DFT results

[harmonic transition-state theory on rev-vdW-DF2] reaction Co(Me-amd)2* → Co(CH3NC(CH3)NCH2)(Me-amd)* + H* on Co/Si-terminated CoSi(100) precovered with 14.1 Si per nm², 1.56 nm² cell, Me-amd: N,N'-dimethylacetamidinate (remark: this method missed its lab check on clean surfaces' barriers; the surface itself rearranges; may be too fast, as any rise to the separated fragments isn't counted): log10(k1/s⁻¹), forward step, T = 200 °C = -0.2, log10(k1/s⁻¹), forward step, T = 300 °C = 2.1, log10(k1/s⁻¹), forward step, T = 400 °C = 3.7, log10 of the reaction probability per incident gas molecule at 300 °C = 0.0
[harmonic transition-state theory on r2SCAN+rVV10//rev-vdW-DF2] fluorine-assisted activation H₂* + F* → HF* + H* on Rh(111) precovered with 11.9 F per nm², in-plane cell area 1.01 nm² (remark: the same calculation in rev-vdW-DF2 missed its lab check on clean surfaces' barriers; the slab's lower magnetic state isn't used): log10 of the forward rate constant in s⁻¹ at 200 °C, per site at unit coverages = 9.9, log10 of the forward rate constant in s⁻¹ at 300 °C, per site at unit coverages = 10.3, log10 of the forward rate constant in s⁻¹ at 400 °C, per site at unit coverages = 10.6
[harmonic transition-state theory on r2SCAN+rVV10//rev-vdW-DF2] reaction MoO2(acac)2* → MoO2(acac)* + acac* on Mo(321) precovered with 5.4 Al per nm², 1.67 nm² cell, acac: acetylacetonate (remark: the same calculation in rev-vdW-DF2 missed its lab check on clean surfaces' barriers; the barrier may be too high, as the path starts above the reactants' lowest state; may be too fast, as any rise to the separated fragments isn't counted): log10(k1/s⁻¹), forward step, T = 200 °C = 0.2, log10(k1/s⁻¹), forward step, T = 300 °C = 2.8, log10(k1/s⁻¹), forward step, T = 400 °C = 4.5, log10 of the reaction probability per incident gas molecule at 300 °C = 0.0
[harmonic transition-state theory on rev-vdW-DF2] reaction RuF* → Ru* + F* on Ru/Si-terminated CsCl-type RuSi(110) precovered with 4.1 F per nm², in-plane cell area 0.97 nm² (remark: this method missed its lab check on clean surfaces' barriers; the surface itself rearranges): log10(k1/s⁻¹), forward step, T = 200 °C = 2.9, log10(k1/s⁻¹), forward step, T = 300 °C = 4.6, log10(k1/s⁻¹), forward step, T = 400 °C = 5.7, base-10 logarithm of the per-site reverse rate constant in s⁻¹ at 300 °C and unit coverages = 6.5
[harmonic transition-state theory on RPBE//rev-vdW-DF2] reaction Cu(P(CH3)3)(acac)* → Cu(P(CH3)3)* + acac* on Al-terminated θ-CuAl2(001) precovered with 2.7 CH3CH(CH2)CH3 per nm², 1.83 nm² cell, acac: acetylacetonate (remark: the surface itself rearranges; a bond is so stretched that an adsorbate may be little more than its pieces; the layer rearranges into a higher form than its reference, and a lower one may exist; an adsorbed state may be short-lived; it may split as it lands; the search may have missed a lower arrangement of the layer; no saddle, as the path falls straight to the products; may be too fast, as any rise to the separated fragments isn't counted): log10(k1/s⁻¹), forward step, T = 200 °C = 12.9, log10(k1/s⁻¹), forward step, T = 300 °C = 12.8, log10(k1/s⁻¹), forward step, T = 400 °C = 12.8
[harmonic transition-state theory on optB88-vdW//rev-vdW-DF2] the reaction Hf(cyclo[CCHCHCHCH])(N(CH3)2)3* → Hf(N(CH3)2)3* + cyclo[CCHCHCHCH]* on Si-terminated HfSi(210) (axes b < c < a) (remark: the same calculation in rev-vdW-DF2 missed its lab check on barriers; an adsorbate's ring lies on the surface, and has nearly left its metal): log10(k1/s⁻¹), forward step, T = 200 °C = 2.2, log10(k1/s⁻¹), forward step, T = 300 °C = 3.9, log10(k1/s⁻¹), forward step, T = 400 °C = 5.1
[harmonic transition-state theory on RPBE//rev-vdW-DF2] reaction Ru(C2H5)Cp(CO)2* → Ru(C2H5)Cp(CO)* + CO* on Ru(0001) precovered with 7.5 NH per nm², in-plane cell area 1.59 nm² (remark: the layer has a lower arrangement that the search missed; may be too fast, as any rise to the separated fragments isn't counted; the reactant is unbound in this method, so this means little): log10(k1/s⁻¹), forward step, T = 200 °C = 9.4, log10(k1/s⁻¹), forward step, T = 300 °C = 10.0, log10(k1/s⁻¹), forward step, T = 400 °C = 10.4
[harmonic transition-state theory on r2SCAN+rVV10//rev-vdW-DF2] the reaction IrF6* → IrF5* + F* on Ir(111) precovered with 21.3 B per nm², 1.03 nm² cell (remark: the same calculation in rev-vdW-DF2 missed its lab check on clean surfaces' barriers; the surface itself rearranges; an adsorbed state may be short-lived; the search may have missed a lower arrangement of the layer; may be too fast, as any rise to the separated fragments isn't counted): log10(k1/s⁻¹), forward step, T = 200 °C = 12.0, log10(k1/s⁻¹), forward step, T = 300 °C = 12.1, log10(k1/s⁻¹), forward step, T = 400 °C = 12.2
[harmonic transition-state theory on optB88-vdW//rev-vdW-DF2] the reaction OC(O)CHC(O)O* → OC(O)CC(O)O* + H* on Pt(111) (remark: the same calculation in rev-vdW-DF2 missed its lab check on barriers): log10(k1/s⁻¹), forward step, T = 200 °C = 5.7, log10(k1/s⁻¹), forward step, T = 300 °C = 7.1, log10(k1/s⁻¹), forward step, T = 400 °C = 8.1, base-10 logarithm of the per-site reverse rate constant in s⁻¹ at 300 °C and unit coverages = 6.8
[harmonic transition-state theory on r2SCAN+rVV10//rev-vdW-DF2] bond scission in adsorbed SiH₂I₂ yielding SiHI₂* + H* on the Si/Ti-terminated (131) plane of the C54 polymorph of TiSi₂ (Miller indices for a < b < c) (remark: the same calculation in rev-vdW-DF2 missed its lab check on barriers; an adsorbate has partly split; it probably has a faster way to split): log10(k1/s⁻¹), forward step, T = 200 °C = 10.1, log10(k1/s⁻¹), forward step, T = 300 °C = 10.6, log10(k1/s⁻¹), forward step, T = 400 °C = 11.1
[harmonic transition-state theory on optB88-vdW//rev-vdW-DF2] reaction Zr(CH3)2Cp2* → Zr(CH3)2(Cp)* + (Cp)* on Al-terminated D023-ZrAl3(110) (remark: the same calculation in rev-vdW-DF2 missed its lab check on barriers; the barrier may be far too high, as the path may not begin at the reactant's lowest pose; the saddle is mainly another motion than the bond's breaking): log10(k1/s⁻¹), forward step, T = 200 °C = -0.4, log10(k1/s⁻¹), forward step, T = 300 °C = 1.9, log10(k1/s⁻¹), forward step, T = 400 °C = 3.5, base-10 logarithm of the per-site reverse rate constant in s⁻¹ at 300 °C and unit coverages = -4.8, log10 of the reaction probability per incident gas molecule at 300 °C = -9.6
[harmonic transition-state theory on RPBE//rev-vdW-DF2] the reaction AlI3* → AlI2* + I* on Al-terminated Al3Ta(110) precovered with 8.6 Cl per nm², 1.4 nm² cell (remark: the surface itself rearranges; the layer rearranges into a lower form than its reference; the layer has a lower arrangement that the search missed; counts from the reactant's rearranged layer; may include a further rebuilding of the surface; may be too fast, as any rise to the separated fragments isn't counted; the reactant is unbound in this method, so this means little): log10(k1/s⁻¹), forward step, T = 200 °C = -2.3, log10(k1/s⁻¹), forward step, T = 300 °C = 0.3, log10(k1/s⁻¹), forward step, T = 400 °C = 2.1
[harmonic transition-state theory on rev-vdW-DF2] the reaction Al(CH3CH(CH2)CH3)(Me-amd)* → Al(Me-amd)* + CH3CH(CH2)CH3* on Al-terminated NiAl(100), Me-amd: N,N'-dimethylacetamidinate (remark: this method missed its lab check on barriers): log10(k1/s⁻¹), forward step, T = 200 °C = -3.8, log10(k1/s⁻¹), forward step, T = 300 °C = -0.8, log10(k1/s⁻¹), forward step, T = 400 °C = 1.3, base-10 logarithm of the per-site reverse rate constant in s⁻¹ at 300 °C and unit coverages = -1.7
[harmonic transition-state theory on r2SCAN+rVV10//rev-vdW-DF2] the reaction CoCp(CO)2* → Co(cyclo[CCHCHCHCH])(CO)2* + H* on Si-terminated CoSi2(111) precovered with 8.1 Cl per nm², 1.49 nm² cell (remark: the same calculation in rev-vdW-DF2 missed its lab check on clean surfaces' barriers; the surface itself rearranges; the layer rearranges into a higher form than its reference, and a lower one may exist; may be too fast, as any rise to the separated fragments isn't counted): log10(k1/s⁻¹), forward step, T = 200 °C = -13.6, log10(k1/s⁻¹), forward step, T = 300 °C = -9.2, log10(k1/s⁻¹), forward step, T = 400 °C = -6.2, log10 γ (reaction probability per gas-phase collision with the surface, no blocking by the layer, 300 °C) = -21.6
[harmonic transition-state theory on r2SCAN+rVV10//rev-vdW-DF2] dissociation of adsorbed SiBrI₃ into adsorbed SiBrI₂ and I on Mo/Si-terminated tetragonal MoSi₂(110) (remark: the same calculation in rev-vdW-DF2 missed its lab check on barriers; the barrier may be too low, as DFT didn't follow the whole path): log10(k1/s⁻¹), forward step, T = 200 °C = 9.0, log10(k1/s⁻¹), forward step, T = 300 °C = 9.6, log10(k1/s⁻¹), forward step, T = 400 °C = 10.1, base-10 logarithm of the per-site reverse rate constant in s⁻¹ at 300 °C and unit coverages = 1.8, log10 of the reaction probability per incident gas molecule at 300 °C = 0.0
[harmonic transition-state theory on r2SCAN+rVV10//rev-vdW-DF2] elementary step cyclo[C(CH₃)(SiI₃)CHCHCHCH]* → cyclo[C(CH₃)(SiI₂)CHCHCHCH]* + I* on ZrSi₂(021) with Si termination (lattice setting c < a < b) (remark: the same calculation in rev-vdW-DF2 missed its lab check on barriers): log10(k1/s⁻¹), forward step, T = 200 °C = 8.8, log10(k1/s⁻¹), forward step, T = 300 °C = 9.5, log10(k1/s⁻¹), forward step, T = 400 °C = 9.9, base-10 logarithm of the per-site reverse rate constant in s⁻¹ at 300 °C and unit coverages = -3.5, log10 of the reaction probability per incident gas molecule at 300 °C = 0.0
[harmonic transition-state theory on optB88-vdW//rev-vdW-DF2] NH₃* + F* -> NH₂* + HF* on Si/Ti-terminated Ti₅Si₃ (0001) (remark: the same calculation in rev-vdW-DF2 missed its lab check on barriers; the program warned about an electronic state): log10 of the forward rate constant in s⁻¹ at 200 °C, per site at unit coverages = -8.3, log10 of the forward rate constant in s⁻¹ at 300 °C, per site at unit coverages = -4.4, log10 of the forward rate constant in s⁻¹ at 400 °C, per site at unit coverages = -1.7, base-10 logarithm of the per-site reverse rate constant in s⁻¹ at 300 °C and unit coverages = 9.7
[harmonic transition-state theory on r2SCAN+rVV10//rev-vdW-DF2] reaction Si2H6* → 2 SiH3* on Si-terminated IrSi(011) (axes b < a < c) precovered with 7.6 Si per nm², in-plane cell area 1.57 nm² (remark: the same calculation in rev-vdW-DF2 missed its lab check on clean surfaces' barriers): log10(k1/s⁻¹), forward step, T = 200 °C = 4.7, log10(k1/s⁻¹), forward step, T = 300 °C = 5.9, log10(k1/s⁻¹), forward step, T = 400 °C = 6.7, base-10 logarithm of the per-site reverse rate constant in s⁻¹ at 300 °C and unit coverages = -5.0, log10 of the reaction probability per incident gas molecule at 300 °C = -5.8
[harmonic transition-state theory on rev-vdW-DF2] the reaction MoI3* → MoI2* + I* on Si-terminated Mo5Si3(110) (remark: this method missed its lab check on barriers; close to its periodic image, so may depend on the cell's size; the barrier may be too low, as DFT didn't follow the whole path): log10(k1/s⁻¹), forward step, T = 200 °C = 8.7, log10(k1/s⁻¹), forward step, T = 300 °C = 9.3, log10(k1/s⁻¹), forward step, T = 400 °C = 9.7, base-10 logarithm of the per-site reverse rate constant in s⁻¹ at 300 °C and unit coverages = 5.2
[harmonic transition-state theory on optB88-vdW//rev-vdW-DF2] the reaction CHCN* → CH* + CN* on Ni/Si-terminated NiSi(010) (axes b < a < c) (remark: the same calculation in rev-vdW-DF2 missed its lab check on barriers): log10(k1/s⁻¹), forward step, T = 200 °C = 2.1, log10(k1/s⁻¹), forward step, T = 300 °C = 3.9, log10(k1/s⁻¹), forward step, T = 400 °C = 5.2, base-10 logarithm of the per-site reverse rate constant in s⁻¹ at 300 °C and unit coverages = 1.9
[harmonic transition-state theory on RPBE//rev-vdW-DF2] the reaction Hf(cyclo[CCHCHCHCH])(Cp)* → Hf(Cp)* + cyclo[CCHCHCHCH]* on Hf/N-terminated HfN(100) (remark: DFT didn't follow the whole path): log10(k1/s⁻¹), forward step, T = 200 °C = -3.3, log10(k1/s⁻¹), forward step, T = 300 °C = -0.5, log10(k1/s⁻¹), forward step, T = 400 °C = 1.4, base-10 logarithm of the per-site reverse rate constant in s⁻¹ at 300 °C and unit coverages = 6.4
[harmonic transition-state theory on r2SCAN+rVV10//rev-vdW-DF2] ligand-loss step Al(N(CH₃)₂)F_ads → AlF_ads + N(CH₃)₂_ads on the Al/Ru-terminated RuAl(110) slab (remark: the same calculation in rev-vdW-DF2 missed its lab check on barriers; the slab's lower magnetic state isn't used): log10(k1/s⁻¹), forward step, T = 200 °C = 8.1, log10(k1/s⁻¹), forward step, T = 300 °C = 8.8, log10(k1/s⁻¹), forward step, T = 400 °C = 9.3, base-10 logarithm of the per-site reverse rate constant in s⁻¹ at 300 °C and unit coverages = 10.8
[harmonic transition-state theory on optB88-vdW//rev-vdW-DF2] reaction Sc(N(CH3)2)3* → Sc(CH3NCH2)(N(CH3)2)2* + H* on Al/Sc-terminated Al3Sc(111) precovered with 3.4 N(CH3)2 per nm², in-plane cell area 2.03 nm² (remark: the same calculation in rev-vdW-DF2 missed its lab check on clean surfaces' barriers; the layer rearranges into a higher form than its reference, and a lower one may exist; an adsorbed state may be short-lived; the surface itself rearranges; may be too fast, as any rise to the separated fragments isn't counted): log10(k1/s⁻¹), forward step, T = 200 °C = 5.6, log10(k1/s⁻¹), forward step, T = 300 °C = 6.8, log10(k1/s⁻¹), forward step, T = 400 °C = 7.6
[harmonic transition-state theory on RPBE//rev-vdW-DF2] reaction Ta(NH3)Cp(CO)3* → TaCp(CO)3* + NH3* on N-terminated ε-TaN(10-11): log10(k1/s⁻¹), forward step, T = 200 °C = 13.0, log10(k1/s⁻¹), forward step, T = 300 °C = 13.1, log10(k1/s⁻¹), forward step, T = 400 °C = 13.1, base-10 logarithm of the per-site reverse rate constant in s⁻¹ at 300 °C and unit coverages = -6.7
[harmonic transition-state theory on rev-vdW-DF2] reaction Mo((CH3)3CN)2(N(CH3)2)2* → Mo(CH3C(CH2)(CH3)N)((CH3)3CN)(N(CH3)2)2* + H* on Si-terminated Mo3Si(110) (remark: this method missed its lab check on barriers): log10(k1/s⁻¹), forward step, T = 200 °C = -3.6, log10(k1/s⁻¹), forward step, T = 300 °C = -0.6, log10(k1/s⁻¹), forward step, T = 400 °C = 1.4
[harmonic transition-state theory on r2SCAN+rVV10//rev-vdW-DF2] elementary step AlI* → Al* + I* on the mixed Al/Co-terminated CoAl(110) surface bearing 6.6 pre-adsorbed O per nm², in-plane cell area 0.91 nm² (remark: the same calculation in rev-vdW-DF2 missed its lab check on clean surfaces' barriers; the energy of spin polarization is rev-vdW-DF2's; the slab's lower magnetic state isn't used): log10(k1/s⁻¹), forward step, T = 200 °C = 2.9, log10(k1/s⁻¹), forward step, T = 300 °C = 4.6, log10(k1/s⁻¹), forward step, T = 400 °C = 5.7, base-10 logarithm of the per-site reverse rate constant in s⁻¹ at 300 °C and unit coverages = 7.6